We ran PBEsol + transition-state theory with r²SCAN vibrations on monoclinic AuAl (P2_1/m) (0.2 at.% Au-rich, unit cell with β = 92°) (remark: the same calculation in r2SCAN missed its lab check on diffusion in compounds; a lower path may exist) and found that its Arrhenius activation energy at 300 °C of the net-transport (not tracer) diffusivity of whole formula units (across (001)) is 1.42 eV, its log10 of the net-transport (not tracer) diffusivity of whole formula units in cm²/s at 100 °C (across (001)) is -23.3, its log10 of the net-transport (not tracer) diffusivity of whole formula units in cm²/s at 300 °C (across (001)) is -16.6 and its log10 of the net-transport (not tracer) diffusivity of whole formula units in cm²/s at 400 °C (across (001)) is -14.8.

We ran r²SCAN + transition-state theory with r²SCAN vibrations on monoclinic CuAl (C2/m) (0.2 at.% Cu-rich, unit cell with β = 125°) (remark: this method missed its lab check on diffusion in compounds; leaves out a mechanism that could be faster; a lower path may exist) and found that its Arrhenius activation energy at 300 °C of the net-transport (not tracer) diffusivity of whole formula units (along a) is 2.01 eV, its log10 of the net-transport (not tracer) diffusivity of whole formula units in cm²/s at 100 °C (along a) is -27.4, its log10 of the net-transport (not tracer) diffusivity of whole formula units in cm²/s at 300 °C (along a) is -17.8, its log10 of the net-transport (not tracer) diffusivity of whole formula units in cm²/s at 400 °C (along a) is -15.2, its prefactor of the net-transport (not tracer) diffusivity of whole formula units (along a) is 0.9 cm²/s and its activation volume of the net-transport (not tracer) diffusivity of whole formula units (along a) is 0.75 atomic volumes.

We ran RPBE + transition-state theory with r²SCAN vibrations on orthorhombic ZrSi2 (Cmcm) (0.2 at.% Zr-rich) (remark: the same calculation in r2SCAN missed its lab check on diffusion in compounds; a lower path may exist) and found that its Arrhenius activation energy at 300 °C of the net-transport (not tracer) diffusivity of whole formula units (along a) is 1.97 eV, its log10 of the net-transport (not tracer) diffusivity of whole formula units in cm²/s at 100 °C (along a) is -34.2, its log10 of the net-transport (not tracer) diffusivity of whole formula units in cm²/s at 300 °C (along a) is -24.9 and its log10 of the net-transport (not tracer) diffusivity of whole formula units in cm²/s at 400 °C (along a) is -22.3.

We ran PBEsol + transition-state theory with r²SCAN vibrations on orthorhombic Al2Ti (Cmmm) (0.2 atomic percent excess aluminum, in the setting with a shorter than b) (remark: the same calculation in r2SCAN missed its lab check on diffusion in compounds; a lower path may exist) and found that its Arrhenius activation energy at 300 °C of the net-transport (not tracer) diffusivity of whole formula units (along c) is 3.39 eV, its log10 of the net-transport (not tracer) diffusivity of whole formula units in cm²/s at 100 °C (along c) is -48.4, its log10 of the net-transport (not tracer) diffusivity of whole formula units in cm²/s at 300 °C (along c) is -32.4 and its log10 of the net-transport (not tracer) diffusivity of whole formula units in cm²/s at 400 °C (along c) is -28.0.